Simulation summary

With r²SCAN+rVV10, we obtain for α-ScO(OH) [Pnma] a calculated band gap E_g of 5.22 eV.

Calculations on BaCoSi2 [Pmmn] with r²SCAN yield an incompressibility of 77 GPa.

Calculations on Sr4Cu2O7 [P21/c] with r²SCAN+U yield a modulus of elasticity in shear of 59 GPa and an elastic modulus of 150 GPa.

With r²SCAN+U, we obtain for columbite-type zinc metavanadate a density of 4.84 g/cm3 and a ΔE vs. competing phases of 9 meV/atom. In experiments on ZnV2O6 (C2), the density is 4.38 g/cm³ (single crystal, X-ray density).